Q: What does r²SCAN+rVV10 give for cesium zinc aluminum arsenide (CsZnAlAs<sub>2</sub>) (I-4m2)?
A: The net magnetic moment μ is 0.00 μB/atom.

Q: What does r²SCAN give for strontium manganese vanadium oxide (Sr<sub>2</sub>MnVO<sub>6</sub>) (Fm-3m)?
A: The enthalpy of formation is -2.83 eV/atom.

Task: estimate the HSE result for CaI<sub>2</sub>O<sub>8</sub> (P-1).
Answer: computed min. direct gap 3.14 eV

Q: What does r²SCAN give for intermetallic Li<sub>7</sub>Sm<sub>2</sub>Os (P4/mmm) (remark: 4f levels left out)?
A: The computed band gap is 0.00 eV.

Q: What does r²SCAN+D4 give for S<sub>2</sub>SeTeW<sub>2</sub> (Pmn2<sub>1</sub>)?
A: The atomic volume is 20.6 Å3/atom.

Q: What does r²SCAN give for intermetallic RbRh<sub>3</sub>Pb<sub>2</sub> (P6/mmm)?
A: The enthalpy of formation is 0.04 eV/atom.

Q: What does HSE give for BeCu<sub>2</sub>Se<sub>4</sub>Si (Pc)?
A: The computed min. direct gap is 2.46 eV.

Task: estimate the r²SCAN result for calcium manganese osmium germanide (CaMnOsGe<sub>2</sub>) (I-4m2).
Answer: enthalpy of formation -0.42 eV/atom

Task: estimate the r²SCAN result for lithium manganese chromium oxide (LiMnCr<sub>2</sub>O<sub>6</sub>) (R3).
Answer: max. atomic moment 2.55 μ_B, saturation magnetization 0.00 T and min(E<sub>non</sub>-FM) − E<sub>FM</sub> -8 meV per magnetic atom

Q: What does r²SCAN give for ordered Na<sub>0.5</sub>Li<sub>0.5</sub>N<sub>3</sub> (C2/m)?
A: The enthalpy of formation is -0.14 eV/atom.

Q: What does r²SCAN give for intermetallic Mn<sub>2</sub>Co<sub>2</sub>Zn (P4/m)?
A: The net magnetic moment μ is 1.91 μB/atom.

Q: What does r²SCAN+D3 give for BiTeI (P3m1)?
A: The net magnetic moment μ is 0.00 μB/atom.

Task: estimate the DD-RSH-CAM with spin-orbit coupling result for chalcopyrite AlCuS<sub>2</sub> (I-42d).
Answer: computed difference between the lowest direct and fundamental band gaps (E<sub>dir</sub> − E<sub>g</sub>) in DD-RSH-CAM 0.00 eV

Q: What does HSE give for AgF<sub>8</sub>Sb (C2/m)?
A: The computed band gap is 2.86 eV.

Q: What does r²SCAN+rVV10 give for Rb2PbO3 (Cmc21)?
A: The computed band gap is 1.90 eV.

Task: estimate the r²SCAN result for lithium bismuth oxide (Li<sub>8</sub>Bi<sub>2</sub>O<sub>7</sub>) (Cm).
Answer: enthalpy of formation -1.78 eV/atom

Q: What does GGA-PBE give for ScW2CoB4 (Immm)?
A: The net magnetic moment μ is 0.00 μB/atom.

Task: estimate the r²SCAN result for Na3AlF6 (Fm-3m).
Answer: calculated density 2.86 g/cm3, decomposition energy ΔE<sub>d</sub> (compound minus competing phases) 68 meV atom⁻¹ and cohesive energy (E<sub>coh</sub>) 4.54 eV/atom
In experiments on Na3AlF6 (Fm-3m), the density is 2.77 g/cm³ (cubic, high-temperature phase, stable above 565 C).

Q: What does r²SCAN give for intermetallic Gd<sub>6</sub>IrAg<sub>2</sub> (P-62m)?
A: The G-modulus is 17 GPa and the Young's modulus E is 47 GPa.

Q: What does r²SCAN+rVV10 give for TiNiCu₄Se₄ (No. 5)?
A: The net magnetic moment μ is 0.00 μB/atom.

Task: estimate the r²SCAN+rVV10 result for vanadium phosphide (VP<sub>4</sub>) (C2/c).
Answer: atomic volume 16.4 Å3/atom

Task: estimate the r²SCAN result for intermetallic Ce<sub>2</sub>RuAl<sub>3</sub> (P6<sub>3</sub>/mmc).
Answer: max. atomic moment 0.83 μ_B and magnitude of the spin polarization at the Fermi level 69 %

Task: estimate the r²SCAN result for As<sub>7</sub>Fe<sub>2</sub>Ge<sub>5</sub>Rb<sub>6</sub> (Cm).
Answer: atomic volume 27.7 Å3/atom

Task: estimate the GGA-PBE result for Lu2Mo3Si4 (P21/c).
Answer: calculated density 8.46 g/cm3, decomposition energy ΔE<sub>d</sub> (compound minus competing phases) 8 meV atom⁻¹, cohesive energy (E<sub>coh</sub>) 5.74 eV/atom and density of states at the Fermi level 0.36 per eV per atom